## Ti5RhPd4 [P4/mmm], Hf substituting for Ti (site 3 of 3), 1 in 20
DFT-PBEsol results
near-Fermi-level density of states (DOS, window half-width ≈ 0.4 eV): 1.147 states/eV per atom

## Ta2Nb10Sn3As [Pmmm], Mg substituting for Sn (next to 10 Nb and 2 Ta), 1 in 6
DFT-r2SCAN results
near-Fermi-level density of states (DOS, window half-width ≈ 0.4 eV): 0.978 states/eV per atom

## Co4Ga3Ge [R3], Sb substituting for Ge, 1 in 4
DFT-r2SCAN results
remark: doubtful: two programs disagree under PBEsol
total spin magnetic moment of the cell: 12.96 Bohr magnetons

## Cs4TlCl5 [I4], (110) surface, 22.7 Å film
DFT-HSE06 results
IP: 5.64 eV

## Bi1 Na2 Rb1(010) slab [Pmmn, No. 59], film 10.8 angstroms in thickness
r2SCAN+rVV10 results
EA: 2.36 eV

## Cd1 Hg3 S1 Te3 [Amm2, No. 38]
B3LYP results
V/N: 35.0 Å³/atom

## L12 TiIr3 [Pm-3m, No. 221]
r2SCAN+SOC results
near-Fermi-level density of states (DOS, window half-width ≈ 0.4 eV): 0.683 states/eV per atom

## Ba6 Ca1 Mg1, (100) surface slab, t_film ≈ 10 Å, surface ∥ parent {110}_tet
DFT-PBEsol results
lattice parameter a: 6.350 Å
b-axis length: 20.22 Å
mean NN distance: 3.844 Å
out-of-plane distance between the outermost atoms: 6.665 Å

## Ga1 Ni2 Y2 [Immm, No. 71], Fe_Ni defect, substituted fraction x = 1/12
DFT-r2SCAN results
near-Fermi-level density of states (DOS, window half-width ≈ 0.4 eV): 0.705 states/eV per atom
spin polarization near the Fermi level: -4.34 %
max. atomic spin moment m_s: 2.652 Bohr magnetons

## Ge4 N8 Si1 Sn1 [R3m, No. 160]
DFT-PBEsol results
C33: 496.5 GPa
C44: 148.7 GPa
max. Γ phonon freq. (computed cell): 826.1 cm-1
ΔH_mix relative to Ge2SiN4 (R3m) and Ge2SnN4 (R3m): 55.19 meV/atom
polycrystalline Poisson's ratio ν (Hill average): 0.215
Vickers hardness predicted by an empirical model: 24.48 GPa

## Ca2 Cs1 H8 Rb3 [Amm2, No. 38]
DFT-PBEsol results
harmonic average of the effective mass of holes over crystal directions: 1.186 m_e
ΔH_mix relative to Cs2CaH4 (I4/mmm) and Rb2CaH4 (I4/mmm): 2.344 meV/atom

## orthorhombic Pt3Si, Ge_Si defect, substituted fraction x = 1/8
DFT-PBEsol results
near-Fermi-level density of states (DOS, window half-width ≈ 0.4 eV): 0.301 states/eV per atom

## Ga3AlN3P [R3m], O substituting for N, 1 in 12
r2SCAN+D4 results
remark: doubtful
substitution energy: -2.29 eV

## HfCoSi [Pnma], neutral Co-on-Si antisite, 24-atom cell, from the pure elements
DFT-PBEsol results
energy of formation: 2.27 eV

## Ge1 O8 Pb3 [P2, No. 3]
DFT-PBEsol results
V/N: 12.6 Å³/atom

## I3 Ni1 [P321, No. 150]
DFT-PBEsol results
theoretical band gap E_g: 0.00 eV